DFT results

SnSi11 in Cm, +3% biaxial strain in the (001) plane by PBEsol → volume 22 Å³/atom
WMoSe2Te2 in P-6m2 by rev-vdW-DF2 → volume 23 Å³/atom
HfSi3C4 in P3m1, external pressure of 3 GPa by PBEsol → volume 11 Å³/atom
CdZn3Te4 in Amm2, +1.6% [001] uniaxial strain by AM05 → volume 30 Å³/atom